DFT results

* CaGa2GeO6 [R-3]: MACE-MPA-0 (machine-learned potential) ΔHf -2.21 eV per atom